First-principles data

With HSE06 ΔSCF on r²SCAN+rVV10 geometries, we obtain for a Fe atom (bonded to 10 C) of gaseous bis(cyclopentadienyl)iron (FeCp2) (isolated molecule) (remark: its calibration, in a metal, may not carry over; less sure for a transition metal in a compound) a binding energy Eb of the iron 2p3/2 level with respect to the vacuum level on a scale anchored to one measured peak of 713.65 eV. Calculations on a Fe atom (bonded to 5 C) of gaseous pentacarbonyliron (Fe(CO)5) (isolated molecule) with PBEsol ΔSCF on r²SCAN+rVV10 geometries (remark: its calibration, in a metal, may not carry over; less sure for a transition metal in a compound) yield a binding energy Eb of the iron 2p3/2 level with respect to the vacuum level on a scale anchored to one measured peak of 716.07 eV.